{"formula": "MgLa4Zn", "sg": "P4/mmm", "case": "neutral Mg-on-Zn antisite, 24-atom cell, μi = μi(pure element)", "xc": "DFT-HSE06", "remark": "doubtful: it includes the strain energy of another functional's geometry", "formation energy [eV]": 0.49}
{"formula": "PdNi2Ge2Si", "sg": "P4mm", "case": "neutral Ge vacancy (next to 4 Ni, 4 Pd and 1 Si), 24-atom cell, μi = μi(pure element)", "xc": "DFT-r2SCAN", "formation energy [eV]": -0.22}
{"formula": "SrAuP", "sg": "I-4m2", "case": "neutral P vacancy, 30-atom cell, μi = μi(pure element)", "xc": "DFT-PBEsol", "formation energy [eV]": 1.72}
{"formula": "LiInRh4O8", "sg": "F-43m", "case": "neutral interstitial H atom, 28-atom cell, μi = μi(pure element)", "xc": "DFT-HSE06", "remark": "doubtful: it includes the strain energy of another functional's geometry", "formation energy [eV]": 1.42}